First-principles data

Formula & Space group & System & Method & Calculated band gap [eV] & experiment \\
\hline
GaAl3P2As2 & Amm2 & at 2 GPa & HSE06 & 1.9 & - \\
HfSeH2 & R-3m & -1% biaxial strain in the (0001) plane & rVV10 & 0.6 & - \\
cubic cadmium monosulfide & F$\bar{4}$3m & - & HSE06 & 2.1 & band gap 2.42 eV (sphalerite, 298 K) \\
Cd2 Mg1 O3 & Cc & - & DD-r²SCANH & 2.8 & - \\